Crystal	Case	Theory	Remark	Result
isolated H⁰–K⁰ atom pair	lowest electronic state found, relative to the separated-atom limit	scalar-relativistic MP2	not checked against measurements	two-body interaction energy at 1.3 Å separation 2.604 eV; two-body interaction energy at 1.4 Å separation 1.408 eV; two-body interaction energy at 1.5 Å separation 0.492 eV; two-body interaction energy at 1.6 Å separation -0.198 eV; two-body interaction energy at 1.8 Å separation -1.065 eV
isolated Kr⁰–Os⁰ atom pair	lowest electronic state found, relative to the separated-atom limit	scalar-relativistic LDA	not checked against measurements; lacks spin-orbit coupling, which matters here	two-body interaction energy at 3 Å separation -0.115 eV; two-body interaction energy at 3.25 Å separation -0.115 eV
isolated O⁰–Cr⁰ atom pair	lowest electronic state found, relative to the separated-atom limit	scalar-relativistic LDA	not checked against measurements	two-body interaction energy at 0.125 Å separation 9499.2 eV; two-body interaction energy at 0.15 Å separation 6918.6 eV; two-body interaction energy at 0.2 Å separation 3964.4 eV; two-body interaction energy at 0.25 Å separation 2450.5 eV; two-body interaction energy at 0.3 Å separation 1616.7 eV; two-body interaction energy at 0.35 Å separation 1125.7 eV
an isolated pair of neutral N and Lu atoms	lowest electronic state found, relative to the separate atoms	scalar-relativistic MP2	not checked against measurements	two-body interaction energy at 0.2 Å separation 7931.9 eV; two-body interaction energy at 0.25 Å separation 4818.6 eV; two-body interaction energy at 0.35 Å separation 2103.7 eV; two-body interaction energy at 0.4 Å separation 1446.1 eV; two-body interaction energy at 0.45 Å separation 1020.5 eV; two-body interaction energy at 0.5 Å separation 738.9 eV
an isolated pair of neutral Zn and Ta atoms	lowest electronic state found, relative to the separate atoms	scalar-relativistic LDA	not checked against measurements; lacks spin-orbit coupling, which matters here	two-body interaction energy at 1 Å separation 155.5 eV; two-body interaction energy at 1.1 Å separation 96.80 eV; two-body interaction energy at 1.2 Å separation 60.95 eV; two-body interaction energy at 1.3 Å separation 38.85 eV; two-body interaction energy at 1.4 Å separation 25.04 eV; two-body interaction energy at 1.5 Å separation 16.23 eV
isolated Y⁰–Os⁰ atom pair	lowest electronic state found, relative to the separated-atom limit	scalar-relativistic Hartree-Fock	not checked against measurements; lacks spin-orbit coupling, which matters here	two-body interaction energy at 1.1 Å separation 141.0 eV; two-body interaction energy at 1.2 Å separation 87.04 eV; two-body interaction energy at 1.3 Å separation 53.59 eV; two-body interaction energy at 1.4 Å separation 32.67 eV; two-body interaction energy at 1.5 Å separation 19.70 eV; two-body interaction energy at 1.6 Å separation 11.85 eV
isolated S⁰–Cu⁰ atom pair	lowest electronic state found, relative to the separated-atom limit	scalar-relativistic PBE0	not checked against measurements	two-body interaction energy at 1.1 Å separation 35.67 eV; two-body interaction energy at 1.2 Å separation 21.77 eV; two-body interaction energy at 1.3 Å separation 12.64 eV; two-body interaction energy at 1.4 Å separation 6.595 eV; two-body interaction energy at 1.5 Å separation 2.652 eV; two-body interaction energy at 1.6 Å separation 0.147 eV
isolated C⁰–Ne⁰ atom pair	lowest electronic state found, relative to the separated-atom limit	scalar-relativistic MP2	not checked against measurements	two-body interaction energy at 0.07 Å separation 7916.9 eV; two-body interaction energy at 0.1 Å separation 4736.1 eV; two-body interaction energy at 0.125 Å separation 3329.7 eV; two-body interaction energy at 0.15 Å separation 2445.1 eV; two-body interaction energy at 0.2 Å separation 1451.2 eV; two-body interaction energy at 0.25 Å separation 953.2 eV
isolated Pt⁰–Hg⁰ atom pair	lowest electronic state found, relative to the separated-atom limit	scalar-relativistic MP2	not checked against measurements; lacks spin-orbit coupling, which matters here	two-body interaction energy at 2 Å separation 2.029 eV; two-body interaction energy at 2.2 Å separation -0.425 eV; two-body interaction energy at 2.4 Å separation -1.007 eV
an isolated pair of neutral H and Ru atoms	lowest electronic state found, relative to the separate atoms	scalar-relativistic CCSD(T)	not checked against measurements	two-body interaction energy at 0.05 Å separation 8339.8 eV; two-body interaction energy at 0.07 Å separation 5216.2 eV; two-body interaction energy at 0.1 Å separation 3046.9 eV; two-body interaction energy at 0.125 Å separation 2109.6 eV; two-body interaction energy at 0.15 Å separation 1530.1 eV; two-body interaction energy at 0.2 Å separation 894.9 eV
isolated S⁰–La⁰ atom pair	lowest electronic state found, relative to the separated-atom limit	scalar-relativistic LDA	not checked against measurements	two-body interaction energy at 1.2 Å separation 68.53 eV; two-body interaction energy at 1.3 Å separation 43.96 eV; two-body interaction energy at 1.4 Å separation 27.13 eV; two-body interaction energy at 1.5 Å separation 15.60 eV; two-body interaction energy at 1.6 Å separation 7.652 eV; two-body interaction energy at 1.8 Å separation -1.454 eV
isolated Si⁰–Te⁰ atom pair	lowest electronic state found, relative to the separated-atom limit	scalar-relativistic LDA	not checked against measurements	two-body interaction energy at 2 Å separation -4.715 eV
an isolated pair of neutral In and Os atoms	lowest electronic state found, relative to the separate atoms	scalar-relativistic r²SCAN	not checked against measurements	two-body interaction energy at 0.4 Å separation 8211.4 eV; two-body interaction energy at 0.45 Å separation 5682.4 eV; two-body interaction energy at 0.5 Å separation 4055.8 eV; two-body interaction energy at 0.6 Å separation 2218.2 eV; two-body interaction energy at 0.7 Å separation 1270.5 eV; two-body interaction energy at 0.8 Å separation 744.3 eV
isolated Sc⁰–Lu⁰ atom pair	lowest electronic state found, relative to the separated-atom limit	scalar-relativistic MP2	not checked against measurements; less sure, as one determinant describes the pair poorly	two-body interaction energy at 2.4 Å separation -0.025 eV
isolated N⁰–Ge⁰ atom pair	lowest electronic state found, relative to the separated-atom limit	scalar-relativistic MP2	not checked against measurements	two-body interaction energy at 1.5 Å separation -2.603 eV
an isolated pair of neutral Ti and Te atoms	lowest electronic state found, relative to the separate atoms	scalar-relativistic PBE0	not checked against measurements	two-body interaction energy at 2 Å separation -0.993 eV; two-body interaction energy at 2.2 Å separation -2.966 eV